When ordered Cd₀.₇₅Hg₀.₂₅S (Amm2) (ε_biax = +0.75% in the (010) plane) is calculated with DD-PBE0, the calculated Eg^dir is 1.600 eV and the median photon energy of the optical transitions is 6.171 eV.
When Ti₃AuIn₂ (P4/mmm) (ε_biax = +3% in the (001) plane) is calculated with DFT-HSE06, the calculated bandgap energy is 0.00 eV.
When FeCo₃Ni₃ (P6₃/m) (ε_biax = -1.2% in the (0001) plane) is calculated with MACE-MPA-0 (machine-learned potential), the strain-induced change in total energy is 4.290 meV atom⁻¹ and the ⟨σ∥⟩ (tension positive) is -5.347 GPa.
When AsSe₂ (R3̄m) is calculated with OFR2 (remark: doubtful: it includes the strain energy of another functional's geometry), the enthalpy of formation is -0.02 eV/atom.
When C15 CaNi2 (Fd-3m) is calculated with DFT-PBEsol, the bulk modulus is 105 GPa.
We ran rVV10 on Si₂H₇N₃O₂ (P1̄) (remark: without LO-TO splitting) and found that its highest optical phonon frequency at Γ is 3184 cm-1.
When TiPtS4 (P2/m) is calculated with rev-vdW-DF2, the cell volume per atom is 18.9 Å³ per atom.
When ScGeTaO₆ (P4₂nm) is calculated with DFT-PBEsol, the directionally averaged hole effective mass (harmonic mean) is 1.905 m_e, the shear modulus (VRH average) is 106.8 GPa, the E_Hill is 274.9 GPa, the C11 is 280.3 GPa and the C12 is 181.3 GPa.
We ran DD-PBE0 on Cu₂CdSiS₂Se₂ (C2) and found that its calculated Eg^dir is 1.675 eV.
When ZrTiS4 (P2/m) is calculated with rev-vdW-DF2, the cell volume per atom is 20.7 Å³ per atom.
We ran TASK on NaScSn₂O₆ (R3) and found that its conduction-band effective mass is 0.45 m_e.
When MoPt₂Se₃Te₃ (P3m1) is calculated with LDA+SOC, the calculated bandgap energy is 0.00 eV.
We ran DFT (LDA) on Ga4AsBi3 (P-43m) (remark: without LO-TO splitting) and found that its highest optical phonon frequency at Γ is 220 cm-1.
We ran DFT-r2SCAN on TaNbPt14 (P-1) and found that its calculated density is 20.17 g cm⁻³, its ⟨dNN⟩ is 2.752 angstrom, its length of lattice vector a is 4.861 angstrom, its b is 7.369 angstrom, its lattice constant c is 7.413 angstrom and its mean distance between the tantalum site and the 12 closest atoms is 2.776 angstrom.
We ran DFT-PBEsol on Sc₃Mn₂Ag (P4/mmm) (remark: without LO-TO splitting) and found that its highest optical phonon frequency at Γ is 244 cm-1.
We ran PET-MAD-S 1.6 (machine-learned potential) on Ga₂Al₄N₃P₃ (P3m1) and found that its enthalpy of formation is -0.72 eV/atom.
When BaCd₂ (Imma) is calculated with MACE-MPA-0 (machine-learned potential), the bulk modulus is 22 GPa.
When K₂CaPbI₆ (Fm3̄m) is calculated with PET-OMAD-S (machine-learned potential), the cell volume per atom is 46.7 Å³ per atom.
We ran DFT-HSE06 on Sc4AsSb2Bi (P2/m) and found that its calculated bandgap energy is 0.00 eV.
We ran DFT-r2SCAN on platinous sulfide (P4₂/m) (+2.25% shear deformation between [100] and [001]) and found that its strain-induced change in total energy is 1.295 meV atom⁻¹ and its τ_shear is 1.074 GPa.
When BaCaPt (P4/nmm) is calculated with DFT-r2SCAN, the lowest zone-center optical phonon frequency (negative if imaginary) is 36.03 cm-1.
We ran LC-ωPBE on Cu₂HgSiSSe₃ (Cm) (remark: doubtful: the result may have an error that comes from the set-up or the analysis) and found that its photon energy at which the absorption coefficient reaches 10 μm⁻¹ is 5.744 eV.
When CoAg₃Al₃ (R3m) is calculated with PET-OMat-S (machine-learned potential), the lowest zone-center optical phonon frequency (negative if imaginary) is 38.56 cm-1.
When Hf₂Ir₂Co₂GaAl (P4̄m2) (ε_biax = -2.4% in the (001) plane) is calculated with DFT-PBEsol (remark: doubtful), the magnetization M is 0.06 Bohr magnetons per atom.